{"formula": "clean Ti-terminated TiN(111) surface with an adsorbed Au_2 cluster", "case": "lowest heaped or upright form", "xc": "GGA-PBEsol", "remark": "the program warned about an electronic state; the slab's magnetism may be an artefact", "shortest Au-Au distance within the cluster [Å]": 2.52, "shortest distance to a surface Ti atom [Å]": 2.63, "net Bader charge on the cluster [e]": -1.13, "net Hirshfeld spin moment on the cluster [μB]": 0.1, "adhesion energy against the free cluster frozen in this shape (positive if bound) [eV]": 3.88}
{"formula": "loss of one H atom from adsorbed CH2CHCC to the surface, forming CHCHCC* and H*, on Al-terminated Al3Ta(110)", "xc": "harmonic transition-state theory on r²SCAN+rVV10//rev-vdW-DF2", "remark": "the same calculation in rev-vdW-DF2 missed its lab check on barriers", "log10 of the forward rate constant in s⁻¹ (200 °C)": 1.8, "log10 of the forward rate constant in s⁻¹ (300 °C)": 3.9, "log10 of the forward rate constant in s⁻¹ (400 °C)": 5.3, "log10 of the backward rate constant in s⁻¹ (300 °C, per site at unit coverages)": 7.2}
{"formula": "substitutional Sn (Si site, 2.6 Å deep) in Si-terminated RhSi(011) (MnP prototype)", "case": "axes b < a < c", "xc": "BEEF-vdW on rescaled rev-vdW-DF2 geometries", "remark": "the same calculation in rev-vdW-DF2 missed its lab check on pure metals", "substitution energy (Sn taken from solid α-Sn, Si returned to solid Si) [eV]": 1.32, "segregation energy (from the like site 4.2 Å deep, negative if this site is favored) [eV]": -0.31}
{"formula": "α-Al2O3", "sg": "R-3c", "case": "C on Al's site, charge +2, spin 1/2, about C1 symmetry, nucleus: O with 3 Al at 1.86 to 2.02 Å, with the most spin", "xc": "HSE", "net p spin on the atom (in its PAW sphere) [electrons]": 0.627}
{"formula": "amorphous InGaZnO4", "case": "O atom (bonded to 2 In and 2 Ga; 2.76 Å from the defect) at an O vacancy (charge 0; the missing O was bonded to 1 In, 1 Ga and 1 Zn; nearest metals Ga at 1.8 Å, In at 2.1 Å, Zn at 2.4 Å, Ga at 2.8 Å and Ga at 3.2 Å)", "xc": "LAK on r²SCAN geometries", "remark": "such values missed their lab check; a learned potential made the glass; it may ionize in a larger cell", "quadrupole coupling C_Q of ¹⁷O [MHz]": 2.60}
{"formula": "clean molybdenum (110) versus OH-terminated amorphous SiO2 (4.1 OH/nm²)", "case": "initial uptake of bis(tert-butylimido)bis(dimethylamido)molybdenum after the inhibitor butanal (100 Pa; a layer with a one-molecule gap in each cell wherever it stays), precursor at 10 Pa", "xc": "transition-state theory on optB88-vdW//r²SCAN+rVV10 (no better than guessing on published processes)", "remark": "r2SCAN+rVV10 missed its lab check on sticking probabilities; first steps on ideal surfaces, not a film's selectivity; one patch of a glass that a learned potential made; the slab has a lower form; this approach missed its lab check on selectivity; uptake on Mo(110) may be too low; uptake on SiO2 may be too high", "log10 of the uptake rate on Mo(110) over that on SiO2 (150 °C)": -59.4, "log10 of the uptake rate on Mo(110) over that on SiO2 (250 °C)": -50.2, "log10 of the uptake rate on Mo(110) over that on SiO2 (350 °C)": -43.9}
{"formula": "amorphous HfO2 surface bearing 6.7 OH groups per nm²", "case": "reaction O-H* + SiMe2(NMe2)2 → O-SiMe2(NMe2)* + HNMe2 (SiMe2(NMe2)2 = bis(dimethylamino)dimethylsilane), 1.19 nm² cell, gas at 10 Pa", "xc": "transition-state theory on HSE06-D3(BJ)//r²SCAN+rVV10", "remark": "r2SCAN+rVV10 missed its lab check on sticking probabilities; one patch of a glass that a learned potential made; other bonds change too", "log10 of the net rate per site in s⁻¹, ignoring competing reactions (150 °C)": 0.6, "log10 of the net rate per site in s⁻¹, ignoring competing reactions (250 °C)": -0.4, "log10 of the net rate per site in s⁻¹, ignoring competing reactions (350 °C)": -1.1, "log10 of the net rate per site in s⁻¹, ignoring competing reactions (450 °C)": -1.6}
{"formula": "one Ir atom on an ideal, vacancy-free InSe ML membrane (freestanding)", "case": "where it lands, in a periodic sheet of 64 atoms", "xc": "HSE06+rVV10 on r²SCAN+rVV10 geometries", "highest filled level relative to the vacuum (on the atom's side) [eV]": -5.88, "lowest empty level relative to the vacuum (on the atom's side) [eV]": -4.26}
{"formula": "C2 dissociation (C2* → 2 C*) on the mixed Ni/Si termination of NiSi(111)", "xc": "harmonic transition-state theory on r²SCAN+rVV10//rev-vdW-DF2", "remark": "the same calculation in rev-vdW-DF2 missed its lab check on barriers; the surface itself rearranges", "log10 of the backward rate constant in s⁻¹ (300 °C, per site at unit coverages)": -4.7}
{"formula": "2-atom Cu cluster adsorbed on H-passivated Ge(100)-2×1, one H bonded to every dimer atom", "case": "lowest form found, unreacted with the surface", "xc": "r²SCAN+rVV10", "remark": "this method missed its lab check; an atom lies within the surface; includes the cost of raising sunken adatoms to the surface; rests on an intact structure that is metastable against reacting with the surface", "binding energy per atom against isolated adatoms (positive if bound) [eV]": 0.45, "energy to detach one atom as an isolated adatom [eV]": 0.90}
{"formula": "m-zirconium(IV) oxide", "case": "point defect Si_Zr, charge -1, spin 1/2, about C1 symmetry, nucleus: O with 3 Zr at 2.08 to 2.14 Å, 2.83 Å from the atom with the most spin", "xc": "r²SCAN on HSE06 geometries", "quadrupole coupling eQVzz/h of ¹⁷O [MHz]": 0.84, "net spin on the atom (in its Voronoi cell) [electrons]": 0.045}
{"formula": "β-trisilicon tetranitride", "sg": "P63/m, hexagonal", "case": "point defect Re_Si, in its lowest form at each charge", "xc": "r²SCAN", "remark": "not checked against measurements", "transition level above valence band (0/-1) [eV]": 2.94, "pressure coefficient of the transition level's height above the valence band (0/-1) [meV/GPa]": 4, "pressure coefficient of the transition level's depth below the conduction band (0/-1) [meV/GPa]": 10}